{"compound": "(11-20) Mg2CuAl surface", "space_group": "No. 194", "system": "10.9 Å thin film", "method": "HSEsol", "near-Fermi-level density of states (DOS, window half-width ≈ 0.2 eV) [states/eV per atom]": 0.286}
{"compound": "GaSnBi", "space_group": "No. 107", "method": "DFT (PBEsol)", "near-Fermi-level density of states (DOS, window half-width ≈ 0.2 eV) [states/eV per atom]": 0.509, "mean Fermi velocity ⟨vF⟩ [10⁵ m/s]": 11.37}
{"compound": "(110) Ir3PtAl4 surface", "space_group": "No. 123", "system": "8.2 Å thin film", "method": "DFT (PBEsol)", "near-Fermi-level density of states (DOS, window half-width ≈ 0.2 eV) [states/eV per atom]": 0.547}
{"compound": "(100) LaSc2Ga4 surface", "space_group": "No. 71", "system": "6.1 Å thin film", "method": "DFT (PBEsol)", "near-Fermi-level density of states (DOS, window half-width ≈ 0.2 eV) [states/eV per atom]": 0.951}
{"compound": "(100) LaGa2Al4 surface", "space_group": "No. 65", "system": "4.2 Å thin film", "method": "TM", "remark": "doubtful", "near-Fermi-level density of states (DOS, window half-width ≈ 0.2 eV) [states/eV per atom]": 0.430}
{"compound": "(10-10) RhPdO2 surface", "space_group": "No. 166", "system": "3.5 Å thin film", "method": "MS-PBEl", "near-Fermi-level density of states (DOS, window half-width ≈ 0.2 eV) [states/eV per atom]": 0.892}
{"compound": "(001) HfTaGe surface", "space_group": "No. 129", "system": "14.8 Å thin film", "method": "HSE06 hybrid DFT", "near-Fermi-level density of states (DOS, window half-width ≈ 0.2 eV) [states/eV per atom]": 0.791}
{"compound": "(100) Au2Cu8Si surface", "space_group": "No. 12", "system": "6.3 Å thin film", "method": "HSE06 hybrid DFT", "near-Fermi-level density of states (DOS, window half-width ≈ 0.2 eV) [states/eV per atom]": 0.300}
{"compound": "(010) TiCoNi2Al2 surface", "space_group": "No. 65", "system": "6.2 Å thin film", "method": "HSE06 hybrid DFT", "near-Fermi-level density of states (DOS, window half-width ≈ 0.2 eV) [states/eV per atom]": 0.436}
{"compound": "Ta3In", "space_group": "No. 123", "method": "r2SCAN+D3(BJ)", "near-Fermi-level density of states (DOS, window half-width ≈ 0.2 eV) [states/eV per atom]": 0.524, "mean Fermi velocity ⟨vF⟩ [10⁵ m/s]": 4.027}
{"compound": "Ca4YSe5", "space_group": "I4/mmm", "system": "(110) surface, 11.6 Å film", "method": "rev-vdW-DF2", "near-Fermi-level density of states (DOS, window half-width ≈ 0.2 eV) [states/eV per atom]": 0.171}
{"compound": "La4Cu2O", "space_group": "No. 139", "method": "DFT (PBEsol)", "near-Fermi-level density of states (DOS, window half-width ≈ 0.2 eV) [states/eV per atom]": 0.772, "arithmetic mean of the Voigt and Reuss shear moduli [GPa]": 22.13, "VRH Young's modulus [GPa]": 59.78, "single-crystal elastic constant C11 [GPa]": 109.8, "single-crystal elastic constant C12 [GPa]": 34.92, "single-crystal elastic constant C13 [GPa]": 52.10}
{"compound": "PtSeTe", "space_group": "P21/m", "system": "(001) surface, 13.6 Å film", "method": "DFT-LDA", "remark": "doubtful", "near-Fermi-level density of states (DOS, window half-width ≈ 0.2 eV) [states/eV per atom]": 0.367}
{"compound": "Pd2Zn3Al2", "space_group": "C2/m", "method": "HSE06 hybrid DFT", "near-Fermi-level density of states (DOS, window half-width ≈ 0.2 eV) [states/eV per atom]": 0.150}
{"compound": "Sc3SbSe2", "space_group": "C2/c", "system": "(010) surface, 17.6 Å film", "method": "HSE06 hybrid DFT", "near-Fermi-level density of states (DOS, window half-width ≈ 0.2 eV) [states/eV per atom]": 0.465}
{"compound": "(100) CoPt surface", "space_group": "No. 129", "system": "10.7 Å thin film", "method": "r2SCAN meta-GGA", "near-Fermi-level density of states (DOS, window half-width ≈ 0.2 eV) [states/eV per atom]": 0.853, "degree of spin polarisation around EF [%]": -54.96, "largest local spin magnetic moment μ_spin [Bohr magnetons]": 2.219}
{"compound": "Cu2Al", "system": "(10-10) film, about 11 Å thick ({211} on the underlying cubic axes), with In for the outermost Al", "method": "r2SCAN meta-GGA", "near-Fermi-level density of states (DOS, window half-width ≈ 0.2 eV) [states/eV per atom]": 0.301}
{"compound": "(110) IrGaGe2 surface", "space_group": "No. 63", "system": "3.6 Å thin film", "method": "HSEsol", "remark": "doubtful", "near-Fermi-level density of states (DOS, window half-width ≈ 0.2 eV) [states/eV per atom]": 0.249}
{"compound": "(100) Ba2O surface", "space_group": "No. 129", "system": "5.1 Å thin film", "method": "MS-PBEl", "near-Fermi-level density of states (DOS, window half-width ≈ 0.2 eV) [states/eV per atom]": 1.095}
{"compound": "WCr2", "space_group": "I4/mmm", "system": "(001) surface, 13.2 Å film", "method": "SCAN+rVV10", "remark": "doubtful", "near-Fermi-level density of states (DOS, window half-width ≈ 0.2 eV) [states/eV per atom]": 0.434, "degree of spin polarisation around EF [%]": 12.63, "largest local spin magnetic moment μ_spin [Bohr magnetons]": 2.500}
{"compound": "Pt6Ni2Al", "system": "(001) slab, ca. 8 Å thick, in the ordered crystal's own setting, outermost Pt sites occupied by Pd", "method": "rMS-RPBEl", "near-Fermi-level density of states (DOS, window half-width ≈ 0.2 eV) [states/eV per atom]": 0.839, "degree of spin polarisation around EF [%]": -21.74, "largest local spin magnetic moment μ_spin [Bohr magnetons]": 0.925}
{"compound": "PtB (platinum monoboride)", "space_group": "No. 164", "system": "(10-10) slab, 10.6 Å thin film", "method": "DFT (PBEsol)", "near-Fermi-level density of states (DOS, window half-width ≈ 0.2 eV) [states/eV per atom]": 0.247}
{"compound": "RhCo2", "space_group": "P4/nmm", "system": "(001) surface, 10.4 Å film", "method": "DFT-LDA", "near-Fermi-level density of states (DOS, window half-width ≈ 0.2 eV) [states/eV per atom]": 1.710, "degree of spin polarisation around EF [%]": -26.95, "largest local spin magnetic moment μ_spin [Bohr magnetons]": 1.615}
{"compound": "(100) Pd7BiTe2 surface", "space_group": "No. 139", "system": "4.3 Å thin film", "method": "DFT (PBEsol)", "near-Fermi-level density of states (DOS, window half-width ≈ 0.2 eV) [states/eV per atom]": 0.556}
{"compound": "Mg2NbPd3", "space_group": "P4/mmm", "system": "(110) surface, 8.2 Å film", "method": "DFT-LDA", "near-Fermi-level density of states (DOS, window half-width ≈ 0.2 eV) [states/eV per atom]": 0.602}
{"compound": "SrAuBi2", "system": "(100) slab, ca. 7 Å thick, in the ordered crystal's own setting, outermost Sr sites occupied by Eu", "method": "HSE06 hybrid DFT", "remark": "doubtful", "near-Fermi-level density of states (DOS, window half-width ≈ 0.2 eV) [states/eV per atom]": 0.476}
{"compound": "PtNi2Cu3", "space_group": "P3m1", "method": "r2SCAN meta-GGA", "near-Fermi-level density of states (DOS, window half-width ≈ 0.2 eV) [states/eV per atom]": 0.725, "degree of spin polarisation around EF [%]": -53.86, "largest local spin magnetic moment μ_spin [Bohr magnetons]": 0.854}
{"compound": "Ta3V", "space_group": "Fm-3m", "system": "(110) surface, 9.1 Å film", "method": "DFT (PBEsol)", "near-Fermi-level density of states (DOS, window half-width ≈ 0.2 eV) [states/eV per atom]": 1.390}
{"compound": "(100) YRhNiB2C surface", "space_group": "No. 119", "system": "7.2 Å thin film", "method": "TM", "near-Fermi-level density of states (DOS, window half-width ≈ 0.2 eV) [states/eV per atom]": 0.337}
{"compound": "(110) TaIr8 surface", "space_group": "No. 139", "system": "11.6 Å thin film", "method": "r2SCAN meta-GGA", "near-Fermi-level density of states (DOS, window half-width ≈ 0.2 eV) [states/eV per atom]": 1.100}
{"compound": "PdNi3", "space_group": "R-3m", "system": "(10-10) surface, 4.4 Å film", "method": "DFT (PBEsol)", "near-Fermi-level density of states (DOS, window half-width ≈ 0.2 eV) [states/eV per atom]": 1.831, "degree of spin polarisation around EF [%]": -79.18, "largest local spin magnetic moment μ_spin [Bohr magnetons]": 0.868}
{"compound": "(101) Ca5Mg4Y surface", "space_group": "No. 123", "system": "11.4 Å thin film", "method": "DFT (PBEsol)", "near-Fermi-level density of states (DOS, window half-width ≈ 0.2 eV) [states/eV per atom]": 1.228}